DFT results

In4BSb5 (Imm2) by r²SCAN+D4+SOC -> density of states within about 0.2 eV of the Fermi energy 0.040 states/eV per atom
Ta2VMoGa2 (P-4m2), on the lattice of Hf2VMoGa2 by LDA -> density of states within about 0.2 eV of the Fermi energy 0.428 states/eV per atom
Hg3K6O (C2/m, no. 12), P = 2 GPa by LDA (VWN) -> density of states within about 0.2 eV of the Fermi energy 0.520 states/eV per atom
O3Rb (P21, no. 4) by r²SCAN+rVV10 -> density of states within about 0.2 eV of the Fermi energy 0.804 states/eV per atom
ordered Si0.5Ge0.375Sn0.125 (Cm, no. 8) by GFN1-xTB (tight binding) -> density of states within about 0.2 eV of the Fermi energy 0.053 states/eV per atom
CoIr2Ni (I-4m2, no. 119) by LDA -> density of states within about 0.2 eV of the Fermi energy 1.181 states/eV per atom, average electron speed at the Fermi level 3.367 10⁵ m/s
MoSi2-type PdTi2 (I4/mmm, no. 139), -2.25% axial strain along [100] at fixed cross-section by PBEsol -> density of states within about 0.2 eV of the Fermi energy 0.633 states/eV per atom, average electron speed at the Fermi level 4.071 10⁵ m/s, strain energy Es 6.854 meV atom⁻¹, σ_uniaxial (tensile > 0) -5.766 GPa
Ba3LaO4 (C2/m, no. 12), under biaxial strain of -3% in the (001) plane by HSE06 -> density of states within about 0.2 eV of the Fermi energy 0.212 states/eV per atom, strain energy Es 18.92 meV atom⁻¹, mean in-plane stress (negative in compression) -5.368 GPa
Au3In2Ti (P4/mmm, no. 123) by HSE06 -> density of states within about 0.2 eV of the Fermi energy 0.317 states/eV per atom, spin polarisation in the vicinity of the Fermi level 19.15 %, largest on-site spin moment 0.849 μB
ordered LaSe0.75S0.25 (Pm-3m, no. 221), at the lattice parameters of Y4Se3S by PBEsol (remark: doubtful: the k-mesh, or the interpolation on it, may be too coarse) -> density of states within about 0.2 eV of the Fermi energy 0.423 states/eV per atom
Al2CoCu (Imm2, no. 44) by PBEsol -> density of states within about 0.2 eV of the Fermi energy 0.358 states/eV per atom, average electron speed at the Fermi level 4.780 10⁵ m/s, GH 50.85 GPa, VRH Young's modulus 137.8 GPa, Poisson's ratio from the Hill-averaged bulk and shear moduli 0.355, longitudinal wave velocity of the polycrystalline aggregate 6.127 km/s
BaOsAsO6 (P312) by PBEsol+U (remark: not the ground state) -> density of states within about 0.2 eV of the Fermi energy 0.450 states/eV per atom, spin polarisation in the vicinity of the Fermi level 56.02 %, largest on-site spin moment 1.684 μB
anti-NiAs-type NNb, +1.5% axial strain along [1-100] at fixed cross-section by LDA -> density of states within about 0.2 eV of the Fermi energy 0.219 states/eV per atom, average electron speed at the Fermi level 4.627 10⁵ m/s, strain energy Es 4.399 meV atom⁻¹, σ_uniaxial (tensile > 0) 9.074 GPa
AsSiTa (P4/nmm, no. 129) by LDA -> density of states within about 0.2 eV of the Fermi energy 0.228 states/eV per atom
LaNRh2Si2 (I4/mmm, no. 139), under biaxial strain of +1.5% in the (100) plane by HSE06 -> density of states within about 0.2 eV of the Fermi energy 0.270 states/eV per atom, strain energy Es 6.082 meV atom⁻¹, mean in-plane stress (negative in compression) 4.146 GPa
LuAgSn (P63mc), on the lattice of ScAgSn by BLYP -> density of states within about 0.2 eV of the Fermi energy 0.158 states/eV per atom
CaF2-type NiSi2 by rSCAN -> density of states within about 0.2 eV of the Fermi energy 0.275 states/eV per atom, average electron speed at the Fermi level 6.805 10⁵ m/s
Co2P2Zr (P-3m1, no. 164), uniaxial strain ∥ [11-20]: +1% by HSE06 -> density of states within about 0.2 eV of the Fermi energy 0.448 states/eV per atom, strain energy Es 0.853 meV atom⁻¹, σ_uniaxial (tensile > 0) 2.222 GPa
AlCuHf (Immm, no. 71) by HSE06 -> density of states within about 0.2 eV of the Fermi energy 0.522 states/eV per atom
NbPd2 (Immm, no. 71), P = 6 GPa by r²SCAN+SOC -> density of states within about 0.2 eV of the Fermi energy 0.572 states/eV per atom, average electron speed at the Fermi level 5.869 10⁵ m/s
BiNbZr (I4/mmm, no. 139) by r2SCAN -> density of states within about 0.2 eV of the Fermi energy 0.540 states/eV per atom
Ag3Ca2Sn (R-3m, no. 166) by PBEsol -> density of states within about 0.2 eV of the Fermi energy 0.482 states/eV per atom, directionally averaged bare plasma frequency 4.598 eV, in-plane Drude plasma frequency 4.132 eV, c-axis Drude plasma frequency 5.410 eV, directionally averaged resistivity–mean free path product 15.63 10⁻¹⁶ Ω m², resistivity–mean free path product in the basal plane 18.34 10⁻¹⁶ Ω m²
AsZn (P-1, no. 2), at the lattice parameters of ZnP by HSE06 -> density of states within about 0.2 eV of the Fermi energy 0.021 states/eV per atom
GdIr2Ga2 (I4/mmm), +1% uniaxial strain along [001] by PBEsol+SOC -> density of states within about 0.2 eV of the Fermi energy 0.580 states/eV per atom, largest on-site spin moment 6.761 μB, largest single-atom μ_orb (magnitude) 0.041 μB
V2CAl (R-3m), on the lattice of V2CSn by PBEsol -> density of states within about 0.2 eV of the Fermi energy 0.924 states/eV per atom, average electron speed at the Fermi level 2.427 10⁵ m/s, directionally averaged bare plasma frequency 3.762 eV, in-plane Drude plasma frequency 3.691 eV, c-axis Drude plasma frequency 3.899 eV, directionally averaged resistivity–mean free path product 10.44 10⁻¹⁶ Ω m²
AlAu2 (Fm-3m, no. 225) by LDA -> density of states within about 0.2 eV of the Fermi energy 0.325 states/eV per atom, average electron speed at the Fermi level 13.26 10⁵ m/s
PdSc5 (C2/m, no. 12) by PBEsol (remark: doubtful: the average over energy may be far from the value at the Fermi level itself, and can even change the other way) -> density of states within about 0.2 eV of the Fermi energy 1.279 states/eV per atom
GaSb3Zr2 (P-4m2, no. 115) by AM05 -> density of states within about 0.2 eV of the Fermi energy 0.376 states/eV per atom
GeSi2VW2 (Cmmm, no. 65), at the lattice parameters of Ti2VSi2Ge by HSE06 -> density of states within about 0.2 eV of the Fermi energy 0.498 states/eV per atom
SrCd4 (I4/mmm), on the lattice of SrIn4 by r2SCAN -> density of states within about 0.2 eV of the Fermi energy 0.569 states/eV per atom
AlCuTe2 (R3m, no. 160), +4.5% axial strain along [1-100] at fixed cross-section by rev-vdW-DF2 -> density of states within about 0.2 eV of the Fermi energy 0.119 states/eV per atom
Al5Cu4Pt (P4/mmm, no. 123) by r²SCAN-L -> density of states within about 0.2 eV of the Fermi energy 0.241 states/eV per atom